r2SCAN run on RbNa5As2 in P3m1 finished: ΔEf = -0.51 eV atom⁻¹